Within r²SCAN+rVV10, HfCl4 adsorbed on F/NH-terminated amorphous Si$_3$N$_4$ (4.3 F nm⁻², 4.3 NH nm⁻²) (1.16 nm² cell) (remark: one patch of a glass that a learned potential made; the slab has a lower form) is found to have a shortest adsorbate–surface Hf–N distance (Hf of the adsorbate, N of the surface) of 2.38 angstrom, a shortest adsorbate–surface Cl–H distance (Cl of the adsorbate, H of the surface) of 2.40 angstrom and a net QTAIM (Bader) charge of the adsorbed species of -0.06 e.